Simulation summary

r2SCAN ΔSCF on r2SCAN+rVV10 geometries gives a surface Zn atom (bonded to 4 O; 1.8 Å below the surface's top heavy atom; one of 2 alike) of a-InGaZnO4 (6.9 OH/nm²) (remark: its lab check passed, but had no case like this; one small patch, and a learned potential made the glass; the surface is metastable, as it has a lower form) a Zn 2p3/2 chemical shift referenced to the substrate's own Zn 2p3/2 line of 0.40 eV, an initial-state component of the Zn 2p3/2 binding energy shift with respect to the substrate line of 0.12 eV and a final-state relaxation term in BE(Zn 2p3/2) − BE(substrate Zn 2p3/2) of 0.28 eV.
PBEsol ΔSCF on r2SCAN+rVV10 geometries predicts that a surface Zn atom (bonded to 3 O, and to O of the adsorbate; 1.3 Å below the adsorbate-free surface's top heavy atom) beside intact adsorbed MeOH on hydroxylated wurtzite ZnO(0001) surface with 5.6 OH per nm² in bridge sites (0.92 nm⁻² coverage) (remark: the slab has an unscreened polarization field; the slab's own field lowers the top's lines by roughly 0.2 eV against the substrate's; a bond of the surface opens) has a Zn 2p3/2 chemical shift referenced to the substrate's own Zn 2p3/2 line of 0.50 eV.
PBEsol ΔSCF on r2SCAN+rVV10 geometries gives a Zn atom (bonded to 2 C, and to O of the surface) of intact adsorbed ZnEt2 on hydroxyl-terminated α-Al2O3(0001) at a bridging OH coverage of 15.3 nm⁻² (0.73 nm⁻² coverage) (remark: not checked against measurements) a core-level Zn 2p3/2 binding-energy shift (relative to Zn bonded to 2 C in gaseous ZnEt2) of -2.42 eV.